With r²SCAN+rVV10, we obtain for CsC6 (space group P6_3/mmc) a density of 3.61 g/cm³, an energy above competing phases of -8 meV/atom, a cohesive energy of 6.81 eV/atom and a states at Fermi level of 0.22 per eV per atom.

Calculations on Li4OsH6 (space group R-3c) with DFT (r2SCAN) yield a density of 3.80 g/cm³, an energy above competing phases of -61 meV/atom and a cohesive energy of 3.06 eV/atom.